DFT results

compound	space group	case	method	remark	result
hexagonal InLuPt	P-62m, hexagonal	r2SCAN-relaxed structure	PBEsol	-	ballistic conductance per unit area across the (0001) plane 0.626 ×10¹⁵ S/m²; ballistic conductance per unit area across the (10-10) plane 0.358 ×10¹⁵ S/m²; ballistic conductance per unit area across the (11-20) plane 0.365 ×10¹⁵ S/m²; ballistic conductance per unit area across the (10-11) plane 0.612 ×10¹⁵ S/m²
a-InGaZnO (In:Ga:Zn = 3:1:2)	-	In atom (with a share of the trapped electrons; neighbours O at 2.09, 2.23 and 2.27 Å; nearest metal In at 2.90 Å; 3.72 Å from the defect) at interstitial H (charge -1; as a hydroxyl; nearest metals Zn at 2.3 Å, Ga at 2.4 Å, Zn at 2.7 Å, In at 2.8 Å and Ga at 2.8 Å)	HSE06 ΔSCF on r2SCAN geometries	not checked against measurements; a learned potential made the glass; it may ionize in a larger cell; metals trap two of the electrons, and in HSE06 such forms are almost never as stable as charge +1; includes a lasting rearrangement of the glass; without the cell's charged background, about 0.2 eV higher per unit of positive charge	core-electron binding energy shift ΔCEBE of In 3d from the In mean in the defect-free film -0.44 eV